Simulation summary

We ran DFT (PBEsol) on rhombohedral NaClF2 (R-3m) and found that its computed band gap is 2.39 eV. We ran sX-LDA on tetragonal AgTlI2 (100) (I4/mcm) (8.2 Å film) and found that its computed band gap is 2.29 eV. When an ultrathin sheet of orthorhombic ordered WSe0.5Te1.5 (Pmc2_1) (2 layers) is calculated with rVV10, the computed band gap is 0.86 eV. When the (110) surface of PtPdTe4 (C2/m) (4.0 Å film) is calculated with HISS, the computed band gap is 0.00 eV. When the (110) surface of Sc3RhAu2 (P4/mmm) (9.3 Å film) is calculated with vdW-DF3-opt2, the computed band gap is 0.00 eV. We ran MGGAC on monoclinic Cs4Li4SeS3 (Cm) and found that its computed band gap is 3.27 eV. We ran hybrid DFT (HSE06) on monoclinic Ni6CuAgSnPb11 (Pm) and found that its computed band gap is 0.00 eV. We ran HSEsol on the (10-11) surface of Li2TeF6 (P-31m) (9.6 Å film) and found that its computed band gap is 5.35 eV. We ran hybrid DFT (HSE06) on Li2BaAs2 (I4/mmm) and found that its computed band gap is 0.62 eV. We ran HISS on orthorhombic FeCoNi4 (110) (Pmm2) (6.0 Å film) and found that its computed band gap is 0.00 eV. We ran hybrid DFT (HSE06) on monoclinic Sr3Cr2O8 (100) (C2) (12.9 Å film) (remark: doubtful: the run may have ended in a false, metastable or unconverged electronic or spin state) and found that its computed band gap is 0.00 eV. When a (11-20) thin film of LaTaSi3 (about 9 Å thick (on the ordered crystal's own axes), with Ge for the outermost Si) is calculated with HISS, the computed band gap is 0.00 eV. When monoclinic Ga2Al3P2Sb3 (Cm) is calculated with GW (G₀W₀@r²SCAN), the computed band gap is 1.03 eV. We ran DFT-LDA on CsCl-type KF (110) (9.0 Å film) and found that its computed band gap is 4.86 eV. Experiment gives bulk KF (Fm-3m) a band gap of 11.0 eV. We ran rVV10 on a sheet of TaBSe (R-3m) (2 layers) and found that its computed band gap is 0.00 eV. We ran HSE03 on hexagonal Mg3Ru2PtSn3 (10-10) (P-62m) (19.4 Å film) and found that its computed band gap is 0.00 eV.